Formula & Space group & System & Functional & Remark & Result \\
\hline
the gas-phase dissociation AlMe(OH2)⁻ (in loosely held pieces) → Al(OH2)⁻ (rearranged) + CH3 & - & - & ωB97M-V//ωB97X-D3(BJ) & not checked against measurements; more diffuse functions might bind the anion more; the ion is at best metastable; a dipole-bound anion wouldn't show in this basis & dissociation energy at 0 K 0.16 eV \\
La/Ga co-doped Hf0.5Zr0.5O2 (3.12/3.12 cat.%, antipolar o-phase, Pbca) with 1.56% of its O sites vacant for charge balance & - & stress-free, one quasi-random Hf15Zr15LaGaO63 cell & HSE06 on r²SCAN+rVV10 geometries & not checked against measurements & theoretical band gap (counting any defect levels) 5.4 eV \\
gas-phase dissociative electron attachment e⁻ + NHEt → MeCH=NH + H⁻ & - & parent molecule: ethylaminyl radical & CCSD(T)//ωB97X-D3(BJ) & not checked against measurements & thermochemical threshold energy at 0 K 0.37 eV \\
amorphous SiO2 with 4.1 OH per nm², carrying the product of O-H* + Mo(cht)(CO)3 → O-Mo(CO)3(cht·H)* & - & reaction Mo(CO)3(cht·H)* + H2 → MoH(CO)3* + cht·H2, 1.45 nm² cell & optB88-vdW//r²SCAN+rVV10 & not checked against measurements; one patch of a glass that a learned potential made; the slab has a lower form & activation barrier (from the adsorbed state) 1.19 eV; transition-state energy (relative to the separated reactants) 1.01 eV; reaction energy (from the separated reactants to the adsorbed products) 0.16 eV; reaction energy (from the separated reactants to the separated products) 1.45 eV; reaction energy (from the separated reactants to the separated products, with the surface annealed) 1.13 eV; desorption energy of the gaseous product 1.29 eV \\
O interstitial in amorphous Ga2O3 & - & at a site where it rests at charge 0 as a peroxide ion, with O bonded to Ga at 1.88 Å, Ga at 2.08 Å, and O bonded to Ga at 1.88 Å, Ga at 2.01 Å, Fermi level at the conduction band minimum, against ½O2 & r2SCAN meta-GGA & a learned potential made the glass; not checked against measurements, and a related check on crystals missed; a single hole may be bound too weakly; one site in one model; a lower form of another sort isn't counted & formation energy (charge -1) -0.45 eV \\
polar Pca2₁ phase of HfO2 with 12.5 cat.% Y and 12.5 cat.% Nb & - & stress-free, one quasi-random Hf24Y4Nb4O64 cell, uniform polarization reversal with the polar and spacer layers swapping roles & HSE06 on r²SCAN+rVV10 geometries & not checked against measurements; may be too low, as this method's own top may lie elsewhere; another path to the same state is lower & switching barrier 24.6 meV per formula unit \\
YF3 (010) surface & - & ligand transfer F* + SiCl2(CH3)2 → Cl* + SiFCl(CH3)2, which hands Cl to a top Y atom (originally bonded to 8 F), 1.66 nm² cell & rev-vdW-DF2//r²SCAN+rVV10 & r2SCAN+rVV10 missed its lab check on barriers; a higher saddle may lie on the way; the saddle covers only a later part of the step; the saddle covers only part of the step & reverse barrier (from the adsorbed products) 0.98 eV \\
Rh & Fm-3m & interstitial B, in the lowest form on its migration path & DFT (PBEsol) & this method missed its lab check & isotropic principal value of the elastic dipole (positive if it expands the crystal) 15.9 eV \\
amorphous InGaZnO4 of low density (5.53 g/cm³) & - & O atom (bonded to 3 In and 1 Ga; to 2 In and 2 Ga without the defect; 3.56 Å from the defect) at interstitial H (charge -1; as a hydroxyl; nearest metals In at 2.5 Å, In at 2.7 Å, Ga at 2.9 Å, In at 3.0 Å and Ga at 3.0 Å) & HSE06 on r²SCAN geometries & such values missed their lab check; a learned potential made the glass; it may ionize in a larger cell; metals trap two of the electrons, and in HSE06 such forms are almost never as stable as charge +1 & quadrupole coupling C_Q of ¹⁷O 3.76 MHz \\
fluorinated monoclinic ZrO2(-111) surface at a F coverage of 18.0 nm⁻² & - & ligand transfer F* + SiHCl(CH3)2 → Cl* + SiHF(CH3)2, which hands Cl to a top Zr atom (originally bonded to 5 F and 3 O), 1.33 nm² cell & r²SCAN+rVV10 & the ligand ends on another atom; the starting site has a lower form; the surface is metastable, as it has a lower form & Cl-Zr distance in the product between the atoms that were meant to bond 4.32 Å \\
monoclinic HfO2 & P21/c & In on Hf's site next to interstitial H, charge 0, atom: O with 1 H at 0.98 Å, 2 Hf at 2.16 to 2.25 Å and 1 In at 2.22 Å, 1.0 Å from the defect & r²SCAN ΔSCF & such values missed their lab check & core-level O 1s binding-energy shift (relative to the same site in the perfect crystal) 2.19 eV; core-level O 1s binding-energy shift (relative to the mean over O's sites in the perfect crystal) 1.95 eV; initial-state part of the O 1s shift (relative to the same site in the perfect crystal) 1.55 eV; final-state (screening) part of the O 1s shift (relative to the same site in the perfect crystal) 0.64 eV \\
clean Mo(110) & - & reaction MoCl5 → MoCl4* + Cl* at a full inhibitor layer of C6H6 (bound by C6H6 → C6H5* + ½ H2; 2.6 per nm²), less one molecule per cell,, 1.54 nm² cell, gas at 10 Pa & transition-state theory on r²SCAN+rVV10 & not checked against measurements; no saddle was found; the product can fall back, so it assumes a further step that takes 1 s; the products lie above the transition state; with estimated vibrations & log10 of the net rate per site in s⁻¹, ignoring competing reactions (250 °C) -2.4; log10 of the net rate per site in s⁻¹, ignoring competing reactions (400 °C) -1.9; log10 of the net rate per site in s⁻¹, ignoring competing reactions (550 °C) -1.6 \\
aqueous cleavage of the Si-Si bond of Si(SiH3)(PH2)(OH)-SiH3 (a cluster model of silicon with phosphorus) by HF & - & 3 further explicit waters, etchant at 1 mol/L, associative path & ωB97M-V/SMD//B3LYP-D4 & this method missed its lab check & electronic energy of the reactant complex relative to the separated reactants -28.2 kJ/mol; electronic energy of the first transition state relative to the separated reactants (Si-F forms and 2 H transfers) 4.9 kJ/mol; electronic energy of the intermediate relative to the separated reactants (adduct) -11.8 kJ/mol; electronic energy of the second transition state relative to the separated reactants (Si-Si breaks and 2 H transfers) 36.0 kJ/mol; electronic energy of the product complex relative to the separated reactants -138.8 kJ/mol \\
the reaction RuO(EtCp)* → RuO* + (EtCp)* on Ru(10-15) & - & - & rev-vdW-DF2 & the barrier may be too low, as DFT didn't follow the whole path & Ru-C distance in the transition state (breaking bond) 2.59 Å; magnitude of the transition state's imaginary frequency (rigid slab) 60 cm-1; net Bader charge on the adsorbate in the transition state -0.93 e; zero-point correction to the forward barrier 0.05 eV \\
amorphous indium gallium zinc oxide with an atomic ratio of In:Ga:Zn = 1:3:6 & - & 7 In atoms, defect-free, quenched sample 2 & HSE06 on r²SCAN geometries & such values missed their lab check, which had only other elements; a learned potential made the glass & mean size of the quadrupole coupling C_Q of ¹¹⁵In (over all) 198 MHz; mean size of the quadrupole coupling C_Q of ¹¹⁵In (over the 3 bonded to 5 O) 202 MHz; mean size of the quadrupole coupling C_Q of ¹¹⁵In (over the 4 bonded to 6 O) 195 MHz \\
the aqueous cleavage of the Si-N bond of Si(NH2)2-NH in the ring Si(NH2)2NH(SiH2NH)3 (a cluster model of silicon nitride) by HF & - & 3 further explicit waters, etchant at 1 mol/L, an alternative to the lowest path found, associative path & PBE0-D3(BJ)/SMD//B3LYP-D4 & this method missed its lab check; ωB97M-V's Si-N barriers are far below those from measured etch rates & Gibbs energy barrier at 25 °C (largest rise from the reactants or any minimum reached first) 61.8 kJ/mol \\
LaRhSi3 & I4mm & r2SCAN structure & HSE06 hybrid DFT & - & ballistic conductance per area (across the (001) plane) 0.382 ×10¹⁵ S/m²; ballistic conductance per area (across the (100) plane) 0.424 ×10¹⁵ S/m²; ballistic conductance per area (across the (110) plane) 0.441 ×10¹⁵ S/m²; ballistic conductance per area (across the (101) plane) 0.434 ×10¹⁵ S/m²; ballistic conductance per area (across the (111) plane) 0.440 ×10¹⁵ S/m² \\
anatase cell of 8 TiO2 units with 3 Ga and 3 Ta occupying Ti positions & - & one quasi-random cell, stress-free, space group P1, the ideal anatase cell's axes a ≤ b & DFT (PBEsol) & not checked against measurements & lattice constant a 3.762 Å; lattice constant b 3.795 Å; lattice constant c 10.326 Å; volume per formula unit 36.85 Å³; largest deviation of a cell angle from 90° 0.4 degrees \\
4H-SiC with a nitrided SiO2 dielectric on its polar faces & - & Si atom (bonded to 4 O at 1.62 to 1.63 Å; 5.5 Å into the amorphous SiO2 from the interface at the C face (000-1) of 4H-SiC) in a stack & r²SCAN ΔSCF on HSE06 geometries & atoms' shifts narrowly missed their lab check; one small model of the interface; the frozen core made Si's shifts 12% too large in test molecules; includes this model's interface dipole & core-level Si 2p binding-energy shift (relative to the mean line inside the 4H-SiC) 2.77 eV \\
gas-phase dissociative ionization e⁻ + Ga(MeCp)Me2 → GaMe2 + MeCp⁺ + 2 e⁻ & - & - & ωB97M-V//ωB97X-D3(BJ) & not checked against measurements; a ground state's spin is unsure & thermochemical threshold energy at 0 K 10.86 eV \\
NH2 on an otherwise clean Pd(111) surface & - & coverage 0.95 per nm², intact & rev-vdW-DF2 & - & shortest bond from adsorbate N to surface Pd 2.05 Å \\
decomposition of surface-bound CH2NC(CH3)NC to surface-bound CHNC(CH3)NC and hydrogen adatom on Ir(111) & - & - & RPBE//rev-vdW-DF2 & - & activation barrier from the adsorbed reactant 0.56 eV \\
surface reaction CH3CH2CH2* → CH3CHCH2* + H* on the Si-terminated MnP-type RhSi(011) surface (axes b < a < c) & - & - & harmonic transition-state theory on optB88-vdW//rev-vdW-DF2 & the same calculation in rev-vdW-DF2 missed its lab check on barriers & log10 of the forward rate constant in s⁻¹ (200 °C) 1.3; log10 of the forward rate constant in s⁻¹ (300 °C) 3.4; log10 of the forward rate constant in s⁻¹ (400 °C) 4.9; log10 of the backward rate constant in s⁻¹ (300 °C, per site at unit coverages) 8.0 \\
amorphous indium gallium zinc oxide with an atomic ratio of In:Ga:Zn = 4:1:1 & - & hydroxyl's O at interstitial H (charge +1) & LAK on r²SCAN geometries & such values missed their lab check; a learned potential made the glass; some sites aren't minima in HSE06; some sites include a lasting rearrangement of the glass & size of the quadrupole coupling C_Q of ¹⁷O (mean over 16 sites) 5.04 MHz; size of the quadrupole coupling C_Q of ¹⁷O (lowest of 16 sites) 3.19 MHz; size of the quadrupole coupling C_Q of ¹⁷O (highest of 16 sites) 6.46 MHz; scatter (1σ) of the size of the quadrupole coupling C_Q of ¹⁷O (over 16 sites) 0.90 MHz; size of the quadrupole coupling C_Q of ¹⁷O (mean over the 3 sites where it's bonded to 2 In) 5.01 MHz; size of the quadrupole coupling C_Q of ¹⁷O (mean over the 5 sites where it's bonded to 2 In and 1 Zn) 4.76 MHz \\